Computed values

Task: estimate the r2SCAN on an unrelaxed geometry taken from a crystal result for gaseous OsF6 (from the crystal with space group Pnma, 4 formula units per primitive cell).
Answer: energy of the S = 0 state relative to the S = 1 state 83 kJ/mol